Ca₂AsH (Cmcm), neutral point defect V_Ca (8-fold site), 32-atom supercell, elemental reference states by r2SCAN -> defect formation energy 4.48 eV
Cu₂InGaO₄ (Imm2) by HSE06 -> theoretical largest energy gap near the Fermi level 1.923 eV, theoretical electronic gap between occupied and empty levels 1.923 eV